DFT results

Q: What does G0W0 from HSE06 give for K4ZnP2 (R-3m) (start: HSE06)?
A: The lowest direct HSE06+G0W0 bandgap is 2.39 eV and the minimum direct gap minus fundamental gap (G0W0 on HSE06) is 0.07 eV.

Q: What does PBE give for CsNb3Sb5 (P6/mmm)?
A: The atomic volume is 31.5 A^3/atom.

Task: estimate the r2SCAN result for RbNa2P (Fm-3m).
Answer: magnetization M 0.00 Bohr magnetons per atom

Task: estimate the r2SCAN+rVV10 fit to orders result for CsVBr3 (P63/mmc).
Answer: paramagnetic Curie temperature θp by total-energy mapping of magnetic orders -558 K

Q: What does a learned potential, which relaxed it where DFT didn't give for Er3NiBe3Si2 (P-62m)?
A: The MLFF-relaxed volume is 16.21 A^3/atom, the MLFF formation energy at the MLFF-optimized geometry is -0.438 eV atom⁻¹ and the energy above the convex hull after relaxation with a machine-learned potential alone is 145 meV/atom.

Task: estimate the r2SCAN+rVV10 result for LiMoCl4 (P2/m).
Answer: ΔHf -1.53 eV atom⁻¹

Task: estimate the HSE06 result for ordered Mg0.25Hg0.75Se (P-43m).
Answer: calculated electronic band gap 0.76 eV

Q: What does r2SCAN give for NaLiTa2O6 (Pmn21)?
A: The ΔHf is -2.90 eV atom⁻¹.

Q: What does r2SCAN+U give for LiAuCr2O4 (P-3m1)?
A: The FM stabilisation energy with both spin configurations on a common structure is -24.6 meV per magnetic atom, the Δ(E_↑↓ − E_↑↑) per 1% increase in cell volume is 3.14 meV per magnetic atom, the excess volume ΔV/V of the FM configuration over the antiparallel configuration is 0.76 %, the ratio of local moment magnitudes in the ferromagnetic state to those in the antiferromagnetic state is 1.02, the relative decrease in the AFM stabilization energy for a 1% volume expansion is 12.8 % and the stabilisation energy of antiparallel over parallel spin order on the same fixed structure is 25 meV per magnetic atom.

Q: What does HSE06 give for Sr3CdTa8O24 (P-31m)?
A: The calculated electronic band gap is 5.58 eV.

Q: What does r2SCAN give for HfTaN2 (P63/mmc)?
A: The ΔHf is -1.47 eV atom⁻¹.

Q: What does r2SCAN+rVV10 give for SnTaO2F3 (Cc) (NSP calculation)?
A: The atomic volume is 14.7 A^3/atom.

Experiment gives ScRe2 (P63/mmc) a band gap of 0 eV (MgZn2 type, a metal, no gap).
Q: What does r2SCAN give for MgZn2-type ScRe2?
A: The calculated electronic band gap is 0.00 eV.

Task: estimate the r2SCAN result for YNi2As3 (I4/mmm).
Answer: magnetization M 0.00 Bohr magnetons per atom

Q: What does r2SCAN give for Hf2Ni4Be13 (C2/m)?
A: The magnetization M is 0.00 Bohr magnetons per atom.

Q: What does r2SCAN+rVV10 give for NaCu4As2 (R-3m)?
A: The ρ is 6.38 g cm⁻³, the formation energy with respect to competing phases is 7 meV/atom, the cohesive energy is 3.58 eV atom⁻¹ and the DOS(EF) is 0.28 per eV per atom.